Simulation summary

Ti4Ta2C5 (space group C2/m) by v2-sregTM -> average DOS within approximately ±0.4 eV of the Fermi level 0.324 states/eV per atom
Fe6Co2PdNi3 (space group P2/m), Cu substituting for Co, 1 in 4 by MGGAC -> average DOS within approximately ±0.4 eV of the Fermi level 0.694 states/eV per atom, spin polarization ratio near the Fermi energy -60.83 %, M_tot per cell 44.06 μ_B, maximum local spin moment 2.981 μ_B
Au2SnTi (space group P4/mmm, #123), neutral V_Au, 32-site supercell by AM05 -> average DOS within approximately ±0.4 eV of the Fermi level 0.742 states/eV per atom
GaPd5Y (space group P4/mmm, #123), Al_Ga, 1/4 substitution by HISS -> average DOS within approximately ±0.4 eV of the Fermi level 0.220 states/eV per atom
PtNiCu6 (space group C2/m), neutral Ni-on-Pt antisite, 32-atom cell by vdW-DF-C09 -> average DOS within approximately ±0.4 eV of the Fermi level 0.581 states/eV per atom
AgCuLa2 (space group Pmn21, #31), Au_Ag, 1/8 substitution by PBEsol -> average DOS within approximately ±0.4 eV of the Fermi level 0.964 states/eV per atom
Mo3WS6 (space group Pm) by GFN1-xTB (tight binding) (remark: doubtful: it relaxed to a cell whose proportions differ from the given one's by over 8%) -> average DOS within approximately ±0.4 eV of the Fermi level 0.455 states/eV per atom, ΔE_mix vs. P21/m Mo2S3 and P21/m W2S3 -30.10 meV atom⁻¹
Sr2CaAg2 (space group P4/mbm), neutral Ag-on-Ca antisite, 30-atom cell by PBEsol -> average DOS within approximately ±0.4 eV of the Fermi level 0.640 states/eV per atom
As3SbTe3 (space group Cm, #8) by rev-vdW-DF2 -> average DOS within approximately ±0.4 eV of the Fermi level 0.178 states/eV per atom, ΔE_mix vs. R-3m Sb4Te3 and R-3m As4Te3 1.049 meV atom⁻¹
HfTe6TiZr (space group P3m1, #156), neutral Zr_i, 36-site supercell by optB88-vdW -> average DOS within approximately ±0.4 eV of the Fermi level 0.482 states/eV per atom
ordered MoAs0.5P0.5 (space group P-6m2, #187), neutral V_P, 36-site supercell by N12 -> average DOS within approximately ±0.4 eV of the Fermi level 0.581 states/eV per atom
SrScPt2Zn (space group I-4m2), neutral O interstitial, 25-atom cell by LDA -> average DOS within approximately ±0.4 eV of the Fermi level 0.480 states/eV per atom